With Meep, on r2SCAN, we obtain for tetragonal BaRh2Ge2 [No. 139] a wire-grid polarisation extinction ratio for 365 nm light of 23.3 dB and a transmission of the wire grid at 365 nm of 65 %. With r2SCAN, we obtain for monoclinic Y4Zn2O [No. 12] an intermediate-to-maximum principal plasma frequency ratio of 0.52, a fraction of incident solar radiation absorbed by a flat surface of 47 %, a luminous transmittance in daylight (200 nm film) of 0.00 %, a plasmonic figure of merit −ε′/ε″ at 555 nm of 0.11, a reflectance at 555 nm of 48 % and a polarization-dependent reflectance difference (555 nm) of 7 points. Calculations on rhombohedral Sm6NpO12 [No. 148] with r2SCAN (remark: without scattering by spins) yield a κ_lat along the a axis at 300 K from the phonon Boltzmann equation in r2SCAN of 4.48 W/(m K), a κ_lat,b (300 K, BTE, r2SCAN) of 4.48 W/(m K), a phonon thermal conductivity along the c axis at 300 K from r2SCAN Boltzmann transport calculations of 5.56 W/(m K), a r2SCAN-BTE orientationally averaged lattice thermal conductivity at 300 K in the isotopically pure limit of 4.88 W/(m K) and a maximum directional lattice thermal conductivity at 300 K from the Boltzmann transport equation with r2SCAN of 5.56 W/(m K). With r2SCAN+U, we obtain for cubic BiCu7O12 [No. 204] an average volume per atom of 9.7 Å³/atom. Calculations on tetragonal Be4Te3Se [No. 115] with r2SCAN yield a computed smallest direct gap of 2.31 eV. Calculations on tetragonal Mn12Ge5 [No. 87] with r2SCAN yield a crystal density of 6.38 g/cc, an E_compound − E_competing phases of 45 meV/atom, a cohesive energy (E_coh) of 3.55 eV atom⁻¹ and a density of states at the Fermi energy of 0.59 per eV per atom. With r2SCAN, we obtain for rhombohedral BaSb2B2O7 [No. 155] an ε(0) of 13.4. With r2SCAN, with independent particles, we obtain for monoclinic Sc6Ir2O [No. 14] an extinction coefficient k of the film at 248 nm of 2.36 and a film RI at 248 nm of 1.76.